{"compound": "BaMgCoF6", "space_group": "C2/c", "method": "r²SCAN+U and HSE06", "high-frequency dielectric constant": 2.07, "phonon contribution to the static permittivity": 5.15, "refraction index": 1.44, "n_max − n_min": 0.001, "sub-bandgap reflectance": 0.032, "electronic dipole polarizability [Å³ per formula unit]": 8.63}
{"compound": "LaBiO3", "space_group": "R-3", "method": "r2SCAN", "high-frequency dielectric constant": 4.87, "phonon contribution to the static permittivity": 21.2, "refraction index": 2.21, "n_max − n_min": 0.082, "sub-bandgap reflectance": 0.142, "electronic dipole polarizability [Å³ per formula unit]": 11.6}